{"compound": "Sr2AcPaP4", "space_group": "P2/m", "method": "r²SCAN+rVV10 shifted to the HSE06 gap", "na(589 nm)": 3.10, "refractive index at 589 nm normal to the ab plane": 3.80, "refractive index along the b axis at 589 nm": 3.60}
{"compound": "C24H16HgMn2N4S6Sb2", "space_group": "P-1", "method": "r²SCAN+rVV10 shifted to the HSE06 gap", "RI at 589 nm (vibration direction 39° from a)": 2.19, "n at 589 nm along the indicatrix axis 50° from the crystallographic c axis": 2.37, "n at 589 nm along the indicatrix axis 40° from the crystallographic c axis": 2.55}
{"compound": "Ni2Fe3Nb(PO4)6", "space_group": "R3", "method": "r²SCAN+U shifted to the HSE06 gap", "refractive index at 589 nm (E ⊥ c)": 1.85, "refractive index nc at 589 nm": 1.86}
{"compound": "BaAu2F8", "space_group": "I422", "method": "r²SCAN shifted to the HSE06 gap", "refractive index at 589 nm (E ⊥ c)": 1.56, "refractive index nc at 589 nm": 1.67}
{"compound": "Ca3NpO6", "space_group": "R-3", "method": "r²SCAN shifted to the HSE06 gap", "refractive index at 589 nm (E ⊥ c)": 1.91, "refractive index nc at 589 nm": 1.89}
{"compound": "KAgLaCl5", "space_group": "C2/c", "method": "r²SCAN+rVV10 shifted to the HSE06 gap", "n at 589 nm along the indicatrix axis 28° from the crystallographic c axis": 1.72, "RI at 589 nm (vibration direction 45° from a)": 1.76, "refractive index along the b axis at 589 nm": 1.76}
{"compound": "scheelite-type holmium chromate", "method": "r²SCAN+U shifted to the HSE06 gap", "refractive index at 589 nm (E ⊥ c)": 2.37, "refractive index nc at 589 nm": 2.24}
{"compound": "C14H10Li2O6", "space_group": "P21/c", "method": "r²SCAN+rVV10 shifted to the HSE06 gap", "RI at 589 nm (vibration direction 26° from a)": 2.07, "refractive index along the b axis at 589 nm": 2.41, "n at 589 nm along the indicatrix axis 31° from the crystallographic c axis": 2.60}
{"compound": "K3Tm2YSe6", "space_group": "C2/m", "method": "r²SCAN+rVV10 shifted to the HSE06 gap", "refractive index at 589 nm normal to the ab plane": 2.29, "na(589 nm)": 2.45, "refractive index along the b axis at 589 nm": 2.45}
{"compound": "Sr7O(BO3)4", "space_group": "C2/c", "method": "r²SCAN shifted to the HSE06 gap", "RI at 589 nm (vibration direction 39° from a)": 1.73, "n at 589 nm along the indicatrix axis 39° from the crystallographic c axis": 1.73, "refractive index along the b axis at 589 nm": 1.74}
{"compound": "C3H4N6O2", "space_group": "P21/c", "method": "r²SCAN+rVV10 shifted to the HSE06 gap", "n at 589 nm along the indicatrix axis 32° from the crystallographic c axis": 1.66, "refractive index along the b axis at 589 nm": 1.78, "RI at 589 nm (vibration direction 40° from a)": 1.93}
{"compound": "UOIBr", "space_group": "Pc", "method": "r²SCAN+rVV10 shifted to the HSE06 gap", "refractive index at 589 nm nearly parallel to a*": 2.48, "n at 589 nm along the indicatrix axis 3° from the crystallographic c axis": 2.78, "refractive index along the b axis at 589 nm": 3.20}
{"compound": "Cs3AuCl2", "space_group": "Immm", "method": "r²SCAN+rVV10 shifted to the HSE06 gap", "na(589 nm)": 1.85, "refractive index along the b axis at 589 nm": 1.87, "refractive index nc at 589 nm": 1.84}
{"compound": "Cs3Sc2CrTe6", "space_group": "C2/m", "method": "r²SCAN+rVV10 shifted to the HSE06 gap", "refractive index at 589 nm normal to the ab plane": 2.98, "na(589 nm)": 3.36, "refractive index along the b axis at 589 nm": 3.40}
{"compound": "Rb2FeF5", "space_group": "Pnma", "method": "r²SCAN+U shifted to the HSE06 gap", "na(589 nm)": 1.51, "refractive index along the b axis at 589 nm": 1.52, "refractive index nc at 589 nm": 1.51}
{"compound": "Fr2TlZrOF5", "space_group": "I4mm", "method": "r²SCAN shifted to the HSE06 gap + SOC", "refractive index at 589 nm (E ⊥ c)": 1.69, "refractive index nc at 589 nm": 1.80}